Nowotny–Juza LiCdAs by r2SCAN meta-GGA -> difference 1/ε∞ − 1/ε0 behind the cooling 0.0344
Zn₂GaSbN₄ in Pc, no. 7 by r2SCAN meta-GGA -> difference 1/ε∞ − 1/ε0 behind the cooling 0.0656
Cs₂Te₅ in C2/m, no. 12 by r²SCAN+rVV10 -> difference 1/ε∞ − 1/ε0 behind the cooling 0.0428
Ba2SrSbN in Cmcm by r²SCAN+rVV10 -> difference 1/ε∞ − 1/ε0 behind the cooling 0.0786